formula & system & method & remark & result \\
\hline
bare Ta(110) surface & W atom (in F4W; bonded to 4 F, and to Ta of the surface) of reacted WF6 (split into F4W (on Ta) and 2 × F (on Ta)), 0.81 nm⁻² coverage & RPBE ΔSCF on r²SCAN+rVV10 geometries & its lab check passed, but had no case like this; its calibration, in a metal, may not carry over; other products may be lower; less sure for a transition metal in a compound & core-level W 4f7/2 binding energy (from the Fermi level, calibrated to one measured line) 32.33 eV \\
bare Cu(111) surface & W atom (bonded to 5 Cl, and to 3 Cu of the surface) of intact adsorbed WCl5, 1.14 nm⁻² coverage & PBEsol ΔSCF on r²SCAN+rVV10 geometries & its lab check passed, but had no case like this; may be in another magnetic state; its calibration, in a metal, may not carry over; less sure for a transition metal in a compound & core-level W 4f7/2 binding energy (from the Fermi level, calibrated to one measured line) 31.76 eV \\
bare W(110) surface & surface W atom (bonded to H and 10 W; level with the adsorbate-free surface's top heavy atom; one of 2 alike) beside the adsorbed product of the step BH3 → BH2* + H*, 0.88 nm⁻² coverage & r²SCAN ΔSCF on r²SCAN+rVV10 geometries & its lab check passed, but had no case like this; the product may have lower forms & core-level W 4f7/2 binding energy (from the Fermi level, calibrated to one measured line) 31.19 eV; core-level W 4f7/2 binding-energy shift (relative to the substrate's own line) -0.20 eV; initial-state part of the W 4f7/2 shift (relative to the substrate's own line) -0.08 eV; final-state (screening) part of the W 4f7/2 shift (relative to the substrate's own line) -0.12 eV \\
bare monoclinic HfO2(-111) & W atom (bonded to 6 C) of intact adsorbed W(CO)6, coverage 0.76 per nm² & r²SCAN ΔSCF on r²SCAN+rVV10 geometries & its lab check passed, but had no case like this; its calibration, in a metal, may not carry over; less sure for a transition metal in a compound & core-level W 4f7/2 binding energy (from the vacuum level of the adsorbate-free surface, calibrated to one measured line) 36.60 eV \\
clean (001)-oriented C54 TiSi₂ surface & W atom (in Cl3W; bonded to 3 Cl, and to 2 Si and 2 Ti of the surface) of reacted WCl6 (split into Cl3W (on Si and Ti) and 3 × Cl (on Ti)), 0.64 nm⁻² coverage & r²SCAN ΔSCF on r²SCAN+rVV10 geometries & its lab check passed, but had no case like this; the thin slab distorts; the surface is metastable, as it has a lower form; its calibration, in a metal, may not carry over; other products may be lower; less sure for a transition metal in a compound & core-level W 4f7/2 binding energy (from the Fermi level, calibrated to one measured line) 31.45 eV \\
m-HfO₂(010) between W(110) electrodes & W atom (bonded to 10 W at 2.64 to 3.15 Å and 1 Hf at 3.18 Å; 3.8 Å from the defect's centre; in the electrode's outer plane) at C on O's site (1.4 Å outside the electrode's outer plane) in a stack & r²SCAN ΔSCF & atoms' shifts narrowly missed their lab check; one small model of the interface; atoms move off their sites & core-level W 4f7/2 binding energy (from the Fermi level, calibrated to one measured line) 30.53 eV; core-level W 4f binding-energy shift (relative to the mean line inside the electrode without the defect) -0.50 eV \\